DFT results

U2MnC3 (Immm)
functional: r²SCAN
magnitude of the U spin magnetic moment with spin-orbit coupling: 0.86 μB
magnitude of the Mn spin magnetic moment with spin-orbit coupling: 2.25 μB

FeNi₆Rh (P6̄m2)
functional: r²SCAN
reflectance at a wavelength of 450 nm: 66 %
reflectance at a wavelength of 550 nm: 69 %
reflectance at a wavelength of 633 nm: 68 %
reflectance at a wavelength of 650 nm: 68 %

Cr₈Fe (I4/mmm)
functional: r²SCAN
ρ × λ (worst axis): 108 ×10⁻¹⁶ Ω m²

C₁₇H₁₇NO₅ (P1̄)
functional: r2SCAN with spin–orbit coupling
valence-band spin-splitting energy: 0.00 meV
valence-band linear Rashba/Dresselhaus spin-splitting coefficient: 0.00 eV Å
energy separation of the spin-split conduction bands: 0.00 meV
k-linear conduction-band spin-splitting coefficient: 0.00 eV Å